Calculated properties

c-[CCCCH(O)CHCH]* → CCHCHCH(O)CC* on Mo(321) / harmonic transition-state theory on rev-vdW-DF2 (remark: this method missed its lab check on barriers; the barrier may be too low, as DFT didn't follow the whole path) / log10 of the forward rate constant in s⁻¹ at 200 °C: 6.3 / log10 of the forward rate constant in s⁻¹ at 300 °C: 7.5 / log10 of the forward rate constant in s⁻¹ at 400 °C: 8.3 / decadic logarithm of the backward rate coefficient in s⁻¹ at 300 °C: 2.6
CH3CH2CH2CH2(a) → CH3CH2CH2CH(a) + H(a) on the Ru(0001) facet / harmonic transition-state theory on rev-vdW-DF2 (remark: this method missed its lab check on barriers) / log10 of the forward rate constant in s⁻¹ at 200 °C: 11.4 / log10 of the forward rate constant in s⁻¹ at 300 °C: 11.6 / log10 of the forward rate constant in s⁻¹ at 400 °C: 11.8 / log10 of the reverse rate constant in s⁻¹ at 300 °C, per site at unit coverages: 7.1